Simulation summary

At the r2SCAN+rVV10 level, a (0 1 0)-oriented Te2SeO7 surface (Pmn21, no. 31) shows a surface energy γ of 0.35 J/m2.